First-principles data

Formula, Symmetry, experimental value, Theory, Formation energy [eV atom⁻¹]
rhombohedral Ba2As, R-3m, -, r2SCAN+rVV10, -1.08
2H-LiNbSe2, -, -, r2SCAN+rVV10, -1.25
orthorhombic Y3OsC, Cmcm, -, PBEsol, -0.16
orthorhombic PaHf2O2N3, Cmcm, -, HSE06, -2.53
tetragonal CuMg2InS4, I-42m, -, r²SCAN, -1.13
rhombohedral HfTi2Pb2C2, R-3m, -, r²SCAN, -0.64
orthorhombic Ru2PtGa3, Cmmm, -, r²SCAN, -0.50
orthorhombic W2Cd, Cmme, -, r²SCAN, 0.23
orthorhombic Sc2W3O12, Pbcn, formation enthalpy = -4657 kJ/mol, r²SCAN, -2.79
orthorhombic Mn2P, Pnma, -, r²SCAN, -0.55
trigonal CaTi6C3O6, P-31m, -, r²SCAN, -2.42
orthorhombic Li2Mg2Nb5Ir5Zn4Ga2, Imm2, -, r²SCAN, -0.48
rhombohedral MgGa2Te4, R-3m, -, r2SCAN+rVV10, -0.55
tetragonal Nd5Zn4Cl2, I4/mmm, -, r2SCAN+rVV10, -0.87
trigonal ZnGaIO6, P312, -, r2SCAN+rVV10, -1.06
tetragonal Ca4Bi2Al8Te13, I-4, -, r2SCAN+rVV10, -0.76
CdZnTe2, I-42d, -, r2SCAN+rVV10, -0.52
LiScHf4Zr15O39, P1, -, r²SCAN, -3.66
MgFe2O4, R-3m, "MgFe2O4 (α, cubic, Fd-3m): formation enthalpy = -1428 kJ/mol", r2SCAN+U+rVV10, -1.99
cubic K2CuCrF6, Fm-3m, -, HSE06, -2.67
tetragonal In14N9, I-4m2, -, r2SCAN+rVV10, -0.08
triclinic PbLa3Sb4Se4S8, P1, -, r2SCAN+rVV10, -1.12
InAlSe3, P61, -, HSE06+D3, -0.81
rhombohedral MgZr2TiC2N2, R-3m, -, r²SCAN, -1.24
CsCuThSe3, Cmcm, -, HSE06, -1.55
triclinic Ca7Mn8BTe8O48, P1, -, r2SCAN+U, -1.98
elpasolite Cs2AgBiCl6, -, -, HSEsol, -1.46
Tl2Rh2O7, Fd-3m, -, SCAN, -0.90
orthorhombic Mg9MnO10, Cmmm, -, r²SCAN, -2.85
tetragonal RaHfN2, P4/nmm, -, r²SCAN, -1.46
tetragonal Ba3ScZr2O8F, P4mm, -, HSE06, -3.46
Lu3Au3Sb4, I-43d, -, r²SCAN, -0.79